First-principles data

At the LAK level, anti-NiAs-type niobium nitride shows a mean density of states in a window of roughly ±0.2 eV centred on EF of 0.163 states/eV per atom and an average Fermi velocity of 4.244 10⁵ m/s.
According to DFT (LDA), CrMnO4 in Cmmm (at 15 GPa) has a mean density of states in a window of roughly ±0.2 eV centred on EF of 0.479 states/eV per atom, a DOS spin polarization near EF of -50.71 % and a maximum local spin moment of 2.098 μ_B.
At the DFT (LDA) level, monoclinic ordered CoNiSi0.5Ge1.5 in Pm, No. 6 (+0.8% (001) biaxial strain) shows a mean density of states in a window of roughly ±0.2 eV centred on EF of 0.363 states/eV per atom, an elastic strain energy of 1.464 meV atom⁻¹ and an avg. in-plane stress (+ = tension) of 2.330 GPa.
At the DFT-PBE level, tetragonal molybdenum gallium arsenide (MoGaAs) in I4mm, No. 107 shows a mean density of states in a window of roughly ±0.2 eV centred on EF of 0.216 states/eV per atom and an average Fermi velocity of 3.575 10⁵ m/s.
According to DFT-PBEsol, tetragonal intermetallic Mn2Fe2PtNi5 in P4mm, No. 99 (+1% uniaxial deformation along [001]) has a mean density of states in a window of roughly ±0.2 eV centred on EF of 1.006 states/eV per atom, a DOS spin polarization near EF of -43.06 % and a maximum local spin moment of 3.357 μ_B.
According to DFT-r2SCAN, trigonal tungsten aluminum nitride (WAlN2) in P3m1, No. 156 (ε_biax = +2.4% in the (0001) plane, all other strains zero) has a mean density of states in a window of roughly ±0.2 eV centred on EF of 0.686 states/eV per atom, an average Fermi velocity of 2.294 10⁵ m/s, an elastic strain energy of 21.04 meV atom⁻¹ and an avg. in-plane stress (+ = tension) of 12.30 GPa.
According to DFT-PBE, cubic tin antimonide (Sn3Sb2) in Pn-3m, No. 224 (ε_biax = +2% in the (001) plane, all other strains zero) (remark: doubtful: the k-mesh, or the interpolation on it, may be too coarse) has a mean density of states in a window of roughly ±0.2 eV centred on EF of 0.299 states/eV per atom.
According to WC, NiFe in C2/m has a mean density of states in a window of roughly ±0.2 eV centred on EF of 0.876 states/eV per atom, an average Fermi velocity of 3.011 10⁵ m/s, a DOS spin polarization near EF of -60.59 % and a maximum local spin moment of 2.629 μ_B. When Fe0.5Ni0.5 (alloy, Fm-3m) is measured, the ordered moment is 2.6 μB (for Fe, neutron diffraction and magnetometry).
At the DFT-PBEsol level, orthorhombic ordered W0.5Mo0.5 in Cmme, No. 67 shows a mean density of states in a window of roughly ±0.2 eV centred on EF of 0.550 states/eV per atom and an average Fermi velocity of 7.362 10⁵ m/s.
According to DFT (LDA), trigonal NbMoSSe3 in P3m1, No. 156 (+1% (0001) biaxial strain) has a mean density of states in a window of roughly ±0.2 eV centred on EF of 0.459 states/eV per atom.
At the LAK level, rhombohedral manganese nickel gold antimonide (Mn2NiAuSb2) in R3m, No. 160 shows a mean density of states in a window of roughly ±0.2 eV centred on EF of 0.172 states/eV per atom, a DOS spin polarization near EF of 88.87 % and a maximum local spin moment of 4.197 μ_B.
According to DFT-r2SCAN, monoclinic GeSiCSn in Cm, No. 8 has a mean density of states in a window of roughly ±0.2 eV centred on EF of 0.274 states/eV per atom.
At the WC level, tetragonal lithium lanthanum antimonide (LiLaSb2) in P4/nmm, No. 129 (-0.75% (001) biaxial strain) (remark: doubtful) shows a mean density of states in a window of roughly ±0.2 eV centred on EF of 0.199 states/eV per atom.
At the DFT-PBEsol level, hexagonal intermetallic PtRu2Ni in P-6m2, No. 187 shows a mean density of states in a window of roughly ±0.2 eV centred on EF of 1.255 states/eV per atom and an average Fermi velocity of 3.115 10⁵ m/s.
According to DFT-PBEsol, trigonal intermetallic In2AlBi3 in P3m1, No. 156 (remark: doubtful) has a mean density of states in a window of roughly ±0.2 eV centred on EF of 0.065 states/eV per atom.
According to DFT-PBE, hexagonal ordered W0.5Mo0.5Sb in P-6m2, No. 187 (-0.8% (10-10) biaxial strain) has a mean density of states in a window of roughly ±0.2 eV centred on EF of 0.516 states/eV per atom, an average Fermi velocity of 4.903 10⁵ m/s, an elastic strain energy of 2.075 meV atom⁻¹ and an avg. in-plane stress (+ = tension) of -1.996 GPa.
At the PW91 level, NbRu2Mo in P4mm shows a mean density of states in a window of roughly ±0.2 eV centred on EF of 1.135 states/eV per atom and an average Fermi velocity of 2.876 10⁵ m/s.
According to DFT-PBEsol, orthorhombic intermetallic Au3Cu3Sn2 in Amm2, No. 38 (under uniaxial strain of +4.5% in the [100] direction, other dimensions fixed) has a mean density of states in a window of roughly ±0.2 eV centred on EF of 0.288 states/eV per atom and a σ (uniaxial, tension positive) of 6.320 GPa.
According to DFT-PBE, hexagonal TaSiC2 in P6_3mc, No. 186 has a mean density of states in a window of roughly ±0.2 eV centred on EF of 0.340 states/eV per atom.
According to DFT-PBE, V6SnSb in Pm-3 (-1% biaxial strain in the (110) plane) has a mean density of states in a window of roughly ±0.2 eV centred on EF of 0.966 states/eV per atom, an elastic strain energy of 2.484 meV atom⁻¹ and an avg. in-plane stress (+ = tension) of -2.544 GPa.
According to DFT (LDA), rhombohedral ordered Ta0.8Nb0.2C in R-3m, No. 166 (ε_biax = +3% in the (0001) plane, all other strains zero) has a mean density of states in a window of roughly ±0.2 eV centred on EF of 0.370 states/eV per atom, an elastic strain energy of 46.51 meV atom⁻¹ and an avg. in-plane stress (+ = tension) of 21.64 GPa.
According to LDA (VWN), orthorhombic TiSi (titanium monosilicide) in Cmmm, No. 65 (+0.8% uniaxial deformation along [001]) has a mean density of states in a window of roughly ±0.2 eV centred on EF of 0.563 states/eV per atom.
At the TPSS level, KIn2CAs in P4mm (on the lattice of KIn2CP) (remark: doubtful) shows a mean density of states in a window of roughly ±0.2 eV centred on EF of 0.113 states/eV per atom.
At the DFT-PBE level, tetragonal CuO (cupric oxide) in P4_2/mmc, No. 131 shows a mean density of states in a window of roughly ±0.2 eV centred on EF of 0.549 states/eV per atom and an average Fermi velocity of 3.020 10⁵ m/s.